Within r2SCAN meta-GGA, KZnAsO4 in Cc is found to have a cell volume per atom of 15 Å³ per atom.